Calculated properties

* titanium lead carbide Ti4PbC3 (P63/mmc): r2SCAN volumetric mass density 7.06 g/cm³, signed distance to the hull of all other phases (positive above) 9 meV per atom, cohesive energy 6.40 eV/atom, DOS at the Fermi level 0.32 per eV per atom
* Ni-Zn compound Ni5Zn8 (I-43m), (110) surface, without spin polarization: r2SCAN work function 4.74 eV
* TiAs2O5 (C2): HSE06 calculated energy band gap 4.36 eV
* Ag2MnTeO6 (P-31c): r²SCAN+U bulk modulus B_0 116 GPa
* Ir-Ga compound Ir15Ga16 (Cmmm): r2SCAN calculated energy band gap 0.00 eV
* sodium titanium arsenide Na2TiAs2 (Ibam): r²SCAN+rVV10 formation enthalpy -0.70 eV/atom
* zirconium selenide Zr2Se (Pnnm): r2SCAN volumetric mass density 7.14 g/cm³, signed distance to the hull of all other phases (positive above) -14 meV per atom, cohesive energy 5.69 eV/atom, DOS at the Fermi level 0.60 per eV per atom
* ordered Sn0.125Ge0.75Si0.125 (I-4): r²SCAN+rVV10 rigidity modulus 51 GPa, Young's modulus 124 GPa